Calculated properties

[r2SCAN+rVV10] rhombohedral Ba₄PtO₆ [R3̄c], Rh on the Pt site, 1 out of 4 (remark: doubtful: the run may have ended in a false, metastable or unconverged electronic or spin state): computed largest Eg near the Fermi energy = 1.980 eV, computed electronic gap between occupied and empty levels = 0.000 eV
[vdW-DF2] monoclinic CdGa₂GeO₆ [C2/c]: me* = 0.27 m_e
[r2SCAN] In3Ga2AlN3As3 [Cm]: density of states within about 0.4 eV of the Fermi energy = 0.115 states/eV per atom, E_mix (ref. Ga₅AlN₃As₃ and In₅AlN₃As₃, both P31m) = -92.03 meV/atom
[HISS] Y6As2SbBi3 [P-1]: density of states within about 0.4 eV of the Fermi energy = 0.087 states/eV per atom
[PBEsol] TaCoAl2 [P4/mmm], (110) surface, 6.0 Å film: magnetization M = 0.1 Bohr magnetons per atom
[MGGAC] RhNi₃, (100)-cut slab, film thickness ca. 8 Å, {0001} surface in the underlying hexagonal setting, Pd substitution at the outermost Ni positions: magnetization M = 0.6 Bohr magnetons per atom
[rev-vdW-DF2] monoclinic In₄GaAl₃N₈ [Cm], neutral N-site vacancy (site 6 of 8), 32-atom supercell: computed largest Eg near the Fermi energy = 1.337 eV, computed electronic gap between occupied and empty levels = 0.000 eV
[PBEsol] monoclinic PtNi₂Cu₃ [Cm], neutral Pt-on-Cu antisite defect (site 3 of 3), 36-atom supercell (remark: doubtful: the cells may be in different spin or electronic states, so their differences needn't come from the stated change): density of states within about 0.4 eV of the Fermi energy = 1.168 states/eV per atom, net μ_spin per cell = 0.697 μB
[r2SCAN] tetragonal Y₂Pt₉Ag [P4/mmm], neutral Y-on-Pt antisite defect (site 4 of 4), supercell size: 24 atoms, reference: pure elements (remark: doubtful: it includes the strain energy of another functional's geometry): formation energy E_f = -1.8 eV
[HSE06+D3] trigonal Al₂Si₂P₃Br₃ [P31m], freestanding sheet, 1 monolayer: computed energy gap = 3.3 eV
[r2SCAN+SOC] hexagonal Ca₂VIr₃ [P6₃/mmc], (101̄0) face, 9.5 Å thick: density of states within about 0.2 eV of the Fermi energy = 0.748 states/eV per atom
[LDA] tetragonal YGeS [P4/nmm], (1 0 1) face, 10.3 Å thick (remark: doubtful): density of states within about 0.2 eV of the Fermi energy = 0.217 states/eV per atom
[PBEsol] orthorhombic BaDy₂NiO₅ [Immm]: density of states within about 0.2 eV of the Fermi energy = 1.510 states/eV per atom, spin polarization near EF = -93.98 %, largest on-site spin moment = 4.795 μB
[HSE06] quartz (SiO₂) [P3₂21], Au on the Si site, 8.33% Au-doped: computed largest Eg near the Fermi energy = 2.804 eV, computed electronic gap between occupied and empty levels = 1.139 eV, net μ_spin per cell = 1 μB, largest on-site spin moment = 0.292 μB; vs lab value: undoped SiO2 (quartz, P3121): band gap 9.0 eV (approximate)
[r2SCAN] tetragonal SrPdAgSi₂ [I4̄m2], (1 0 0) face, 6.5 Å thick: computed energy gap = 0.0 eV
[r2SCAN+rVV10] tetragonal Cu₆MnWSe₈ [P4̄m2]: largest on-site spin moment = 3.587 μB
[r2SCAN] Hf3Zr3P2As2 [Cm]: density of states within about 0.4 eV of the Fermi energy = 0.509 states/eV per atom, E_mix (ref. Hf₃PAs and Zr₃PAs, both Cmcm) = -0.073 meV/atom
[HISS] monoclinic Ca₃Ag₂Al₉ [C2/m], neutral interstitial N atom, 28-atom supercell: density of states within about 0.4 eV of the Fermi energy = 0.201 states/eV per atom
[BLYP] monoclinic Sn₂Si₃C₂Ge₃ [C2], Sb on the Sn site, 1 out of 6 (remark: doubtful: it includes the strain energy of another functional's geometry): substitution energy E_sub = 0.6 eV
[HSE06] monoclinic Cu₂ZnSiS₃Se [Cm]: computed energy gap = 2.3 eV
[r2SCAN] tetragonal YPtAu₂ [I4̄m2], neutral Pt-site vacancy, 36-atom supercell: average outward movement of the atoms coordinating the defect site = -0.015 angstrom, displacement d_max of the most displaced host atom = 0.081 angstrom
[r2SCAN] cubic Ta₃Sn [Pm3̄n]: density of states within about 0.4 eV of the Fermi energy = 0.946 states/eV per atom
[N12] PdSn [P63/mmc] (remark: doubtful: it includes the strain energy of another functional's geometry): formation enthalpy = -0.5 eV per atom
[r2SCAN] Rh2Pt9Au [P4/mmm], neutral Au-on-Pt antisite (site 3 of 4), 24-atom cell: density of states within about 0.4 eV of the Fermi energy = 1.411 states/eV per atom